Computed values

Task: estimate the r2SCAN with semicore states result for a Ga atom (bonded to 4 O at 1.82 to 1.85 Å) in low-density amorphous structure of InGaZnO<sub>4</sub> at 5.53 grams per cubic centimetre (defect-free quenched configuration #3) (remark: such values missed their lab check; a learned potential made the glass).
Answer: quadrupole coupling C_Q of ⁷¹Ga 12.4 MHz

Q: What does HSE06 on r2SCAN geometries give for a Ga atom (bonded to 5 O; 3.73 Å from the defect) at interstitial H (charge +1; as a hydroxyl; nearest metals Ga at 2.4 Å, Ga at 2.5 Å, Ga at 2.6 Å, Ga at 2.6 Å and Ga at 2.7 Å) in Ga<sub>2</sub>O<sub>3</sub> in the amorphous phase (remark: such values missed their lab check; a learned potential made the glass)?
A: The quadrupole coupling C_Q of ⁷¹Ga is 15.2 MHz.

Q: What does LAK on r2SCAN geometries give for a Ga atom (with a share of the trapped electrons; neighbours O at 1.88, 1.94, 1.95 and 1.99 Å; nearest metal Ga at 2.81 Å; 2.07 Å from the defect) at an O vacancy holding one H (charge -1; as H on metal; the missing O was bonded to 1 In and 3 Ga; nearest metals Ga at 1.5 Å, Ga at 2.1 Å, Ga at 2.1 Å, In at 2.3 Å and In at 3.5 Å) in amorphous In-Ga oxide (In:Ga = 1:5) (remark: such values missed their lab check; a learned potential made the glass; metals trap two of the electrons, and in HSE06 such forms are almost never as stable as charge +1)?
A: The quadrupole coupling C_Q of ⁷¹Ga is 6.3 MHz and the field-gradient asymmetry η is 0.83.

Q: What does LAK on r2SCAN geometries give for a Ga atom (bonded to 5 O at 1.89 to 2.03 Å) in In-Ga-Zn oxide (amorphous, 1:3:2 metal atomic ratio) (defect-free quenched configuration #5) (remark: such values missed their lab check; a learned potential made the glass)?
A: The quadrupole coupling C_Q of ⁷¹Ga is 19.6 MHz.

Task: estimate the LAK on r2SCAN geometries result for a Ga atom (bonded to 4 O; 2.57 Å from the defect) at interstitial H (charge +1; as a hydroxyl; nearest metals Ga at 2.3 Å, Ga at 2.5 Å, Ga at 2.6 Å, In at 2.7 Å and In at 3.5 Å) in In-Ga-Zn oxide (amorphous, 2:2:1 metal atomic ratio) (remark: such values missed their lab check; a learned potential made the glass; includes a lasting rearrangement of the glass).
Answer: quadrupole coupling C_Q of ⁷¹Ga 18.1 MHz

Task: estimate the r2SCAN result for a Ga atom (bonded to 4 O at 1.84 to 1.95 Å) in amorphous In-Ga-Zn oxide (In:Ga:Zn = 2:3:1) (defect-free, quenched sample 2) (remark: such values missed their lab check; a learned potential made the glass; the sign means little, as η is near 1).
Answer: quadrupole coupling C_Q of ⁷¹Ga 21.2 MHz and field-gradient asymmetry η 0.94